Simulation summary

Formula, Space group, System, Method, Remark, Result, experiment
NbTi3Sb2P2, #156, +1.5% uniaxial strain along [0001], PET-OMat-S (machine-learned potential), -, strain energy 1.120 meV atom⁻¹; uniaxial stress σ (positive in tension) 1.179 GPa, -
Ba5PbSr2Ta4O18, #174, -, r2SCAN, -, calculated energy band gap 3.94 eV, -
RbI2, #139, -, GW (G0W0@r2SCAN), -, calculated direct band gap 3.926 eV, -
MgZnSn, #194, -, PBEsol, -, "Drude ħω_p (rms average over x, y and z) 8.207 eV; in-plane Drude plasma frequency 8.060 eV; ħω_p,c 8.492 eV; direction-averaged ρλ 9.199 10⁻¹⁶ Ω m²; basal-plane resistivity scaling figure of merit (ρ_0λ) 9.491 10⁻¹⁶ Ω m²; ρλ figure of merit for c-axis transport 8.666 10⁻¹⁶ Ω m²", -
Ga5AlP2As4, #146, "+3.6% uniaxial strain along [1-100], other dimensions held", GFN1-xTB (tight binding), -, minimum optical phonon frequency ω_min at the Γ point (imaginary modes negative) 56.26 cm⁻¹, -
K2RhO2F, #164, -, SCAN+rVV10, -, calculated direct band gap 2.405 eV, -
BaCaSb, #129, -, PET-OMat-S (machine-learned potential), -, polycrystalline shear modulus in the Voigt-Reuss-Hill approximation 14.99 GPa; polycrystalline Young's modulus (Hill) 38.13 GPa; elastic stiffness constant C11 46.13 GPa; elastic stiffness constant C12 18.34 GPa; elastic stiffness constant C13 18.21 GPa; elastic stiffness constant C33 49.32 GPa, -
MgAl2HfO6, #146, -, PBEsol, -, elastic stiffness constant C33 272.4 GPa; elastic stiffness constant C44 99.00 GPa; Voigt-Reuss-Hill Poisson ratio ν_VRH 0.268; longitudinal sound velocity v_l (polycrystalline) 7.327 km s⁻¹; polycrystalline transverse sound velocity 4.124 km s⁻¹; elastic-constant Debye temperature T_D 640.0 K, -
ordered YTlS0.5Se1.5, #156, -, PET-OMAD-S (machine-learned potential), -, B_0 44 GPa, -
ordered AuGe0.5Si0.5S2, #42, -, PBEsol, without LO-TO splitting, maximum zone-center phonon frequency (no LO-TO splitting) 496 cm⁻¹, -
Ta3Pt, Pm-3n, -, HISS, -, calculated energy band gap 0.00 eV, "band gap = 0 eV (A15, a metal, no gap)"
CaAgYZn, #99, -, LAK, -, calculated energy band gap 0.00 eV, -